DFT results

r²SCAN+rVV10 predicts that KInP2 (P21) has a ΔEf of -0.46 eV per atom.

r²SCAN predicts that Sc2NF2 (P-3m1, #164) has a ΔEf of -3.14 eV per atom.

r²SCAN gives Ga2Bi7O11 (Aem2, #39) a ΔEf of -1.30 eV per atom.

HSE06 gives Al3InS6 (I4_1/amd, #141) a ΔEf of -1.07 eV per atom.

r²SCAN gives Ga4Mg7Ba2Rb2F24 (P-3m1, #164) a ΔEf of -3.34 eV per atom.

r²SCAN predicts that Nb12Sn3Sb (Fm-3) has a ΔEf of -0.26 eV per atom.

r²SCAN+rVV10 gives NbMo2Tc3 (P-3m1) a ΔEf of -0.08 eV per atom.

r²SCAN gives V5O4S (P6_3/mmc, #194) a ΔEf of -1.96 eV per atom.

PBEsol predicts that Hg2Ac (Imma, #74) has a ΔEf of -0.57 eV per atom.

r²SCAN gives TaScB4 (P6/mmm, #191) a ΔEf of -0.94 eV per atom.

r²SCAN+rVV10 predicts that AuDyBaSe3 (Cmcm, #63) has a ΔEf of -1.76 eV per atom.

r²SCAN gives Al3ZnSiAs5 (R3m, #160) a ΔEf of -0.41 eV per atom.

r²SCAN gives Al2Ti5N3 (R-3m) a ΔEf of -1.42 eV per atom.

r²SCAN+U gives Lu2MoO6 (C2/c) a ΔEf of -3.14 eV per atom.

r²SCAN gives Ru3Sc3GeSi2 (P-62m, #189) a ΔEf of -0.86 eV per atom.

r²SCAN gives SrCaZr2O6 (Pmc21) a ΔEf of -3.58 eV per atom.

r²SCAN predicts that TaPa6LaO19 (P-6c2, #188) (nonmagnetic calculation) has a ΔEf of -3.73 eV per atom.

r²SCAN predicts that CsSrI3 (Cmcm) has a ΔEf of -1.92 eV per atom.

r²SCAN predicts that BeRuSi (I4mm, #107) has a ΔEf of -0.59 eV per atom.

r²SCAN predicts that V4C2P (Cmcm, #63) has a ΔEf of -0.72 eV per atom.

HSE06 gives Nb3Sb3O13 (Cm, #8) a ΔEf of -2.10 eV per atom.

r²SCAN+rVV10 predicts that BaSr3SnS5 (P1) has a ΔEf of -2.06 eV per atom.

r²SCAN gives WSn4O11 (P-1, #2) a ΔEf of -1.95 eV per atom.

r²SCAN predicts that Ti2AlC (P63/mmc) has a ΔEf of -0.77 eV per atom.